Calculated properties

Within WC, TaWN2 (Pmm2) is found to have a DOS near EF (about ±0.4 eV) of 0.397 states/eV per atom. CoNiPt2Si4 (Pm, No. 6) (under +0.5% of biaxial strain in the (001) plane (on the ordered crystal's own axes)) was studied in rev-vdW-DF2, where its DOS near EF (about ±0.4 eV) equals 0.275 states/eV per atom. Within LDA (VWN), Cu_Pd in palladium (Fm-3m, No. 225) (1 in 27) (remark: doubtful) is found to have a DOS near EF (about ±0.4 eV) of 1.487 states/eV per atom. Within GGA-PBE, V_W⁰ in TiW (Pm-3m, No. 221) (32-atom cell) is found to have a DOS near EF (about ±0.4 eV) of 1.466 states/eV per atom. V_N⁰ (site 3 of 3) in CN2Zr3 (P-1, No. 2) (24-atom cell) was studied in r²SCAN, where its DOS near EF (about ±0.4 eV) equals 0.291 states/eV per atom. Sn_Ta in C3NbTaTi (P3m1, No. 156) (1 in 4) was studied in GGA-PBE, where its DOS near EF (about ±0.4 eV) equals 0.298 states/eV per atom. Within GGA-PBEsol, P_Sb in Au5Sb (R32, No. 155) (1 in 4) is found to have a DOS near EF (about ±0.4 eV) of 0.312 states/eV per atom. Ti4Ta2NbVSi8 (Cmmm) was studied in r2SCAN+SOC, where its DOS near EF (about ±0.4 eV) equals 0.505 states/eV per atom. Within vdW-DF, Te_As in beta-As2BaZn2 (1 in 10) (remark: doubtful) is found to have a DOS near EF (about ±0.4 eV) of 0.114 states/eV per atom. Within PBE+D3, In3Sn (Fm-3m) (remark: doubtful) is found to have a DOS near EF (about ±0.4 eV) of 0.444 states/eV per atom. niobium diboride (Cmmm, No. 65) was studied in GGA-PBEsol, where its DOS near EF (about ±0.4 eV) equals 0.324 states/eV per atom, its unscreened plasma energy averaged over polarisation directions equals 8.512 eV and its (ρλ)_avg over directions equals 6.034 10⁻¹⁶ Ω m². V_Bi⁰ in tetragonal Bi2Pd (27-atom cell) was studied in r2SCAN+D3(BJ), where its DOS near EF (about ±0.4 eV) equals 0.354 states/eV per atom.